| Crystal | Case | Method | Remark | Result |
|---|---|---|---|---|
| gaseous SiMe(NH2)2 | name: diamido(methyl)silicon | ωB97M-V//ωB97X-D3(BJ) | - | Si 3p character of the vertically ionized orbital 43 %; N 2p character of the vertically ionized orbital 20 %; Si 3s character of the vertically ionized orbital 17 %; H 1s character of the vertically ionized orbital 6 %; C 2p character of the vertically ionized orbital 5 %; ionized-orbital character not attributable to occupied free-atom shells (vertical ionization) 6 % |
| a-InGaZnO (In:Ga:Zn = 1:3:2) | O atom (bonded to 3 In and 1 Zn; 3.13 Å from the defect) at an O vacancy holding one H (charge -1; as H on metal; the missing O was bonded to 1 In and 2 Ga; nearest metals Ga at 1.5 Å, Ga at 1.7 Å, In at 2.7 Å, Zn at 3.1 Å and In at 3.5 Å) | r2SCAN meta-GGA | not checked against measurements; a learned potential made the glass; metals trap two of the electrons, and in HSE06 such forms are almost never as stable as charge +1; without the cell's charged background, about 0.2 eV higher per unit of positive charge; with the core hole its sign may differ | initial-state contribution to the O 1s binding energy shift from the average over O atoms in the defect-free film -0.49 eV; initial-state O 1s core-level binding energy shift relative to the same atom in the defect-free structure -0.38 eV |